{"compound": "silicon ditelluride (SiTe2)", "space_group": "I-42d", "method": "AFQMC on the volume (with the RPA's size correction and r2SCAN's curve)", "equilibrium volume V_0 from auxiliary-field QMC [Å³ per atom]": 32.63, "AFQMC bulk modulus [GPa]": 19}
{"compound": "TlAlTe2", "space_group": "I4/mcm", "method": "AFQMC on the volume (with the RPA's size correction)", "equilibrium volume V_0 from auxiliary-field QMC [Å³ per atom]": 30.85, "auxiliary-field quantum Monte Carlo correction to the volume [%]": -3.7, "AFQMC bulk modulus [GPa]": 26}